DFT results

| Compound | Space group | Case | Theory | Calculated direct band gap [eV] | experimental value |
|---|---|---|---|---|---|
| AuRbS | - | (100) slab, ca. 10 Å thick | MS2 | 2.247 | - |
| hexagonal-diamond Ge | P63/mmc | (11-20)-oriented surface, slab thickness 8.1 Å, H-passivated | RPBE | 1.598 | - |
| gamma-InSe | R3m | - | HSE06@PBE | 0.849 | smallest direct gap = 1.35 eV (rhombohedral) |
| Y2Se3 | R-3m | 2D form, number of layers: 2 | HSE03 | 2.971 | - |